Compound; System; Method; Remark; Result
2×1-reconstructed Si(001), otherwise H-terminated; "reaction Si2H5* → SiH* + SiH4(g) (elimination from an adsorbed fragment; the group's SiH3 leaves with one of its own H atoms) at the two atoms of one dimer (Si-Si2H5 and Si-H), periodic surface cell, 2.36 nm²"; ωB97M-V//r2SCAN+rVV10; not checked against measurements; "activation barrier 1.74 eV; reverse barrier (from the adsorbed products) 0.05 eV; overall barrier (largest rise from any state to a later one, desorption included) 2.01 eV"
SiOCH, modeled as methylated amorphous SiO2 with 2.8 Si-CH3 and 1.4 OH per nm²; "reaction Ru(C6H6)(chd) → Ru(C6H6)* + chd (with further changes of bonds; Ru(C6H6)(chd) = (benzene)(1,3-cyclohexadiene)ruthenium), simulation cell cross-section 1.45 nm²"; HSE06-D3(BJ)//r2SCAN+rVV10; "r2SCAN+rVV10 missed its lab check on barriers; a lower path may exist; one patch of a glass that a learned potential made; other bonds change too; the slab may have a lower form"; "activation barrier (from the adsorbed state) 2.27 eV; transition-state energy (relative to the separated reactants) 1.37 eV"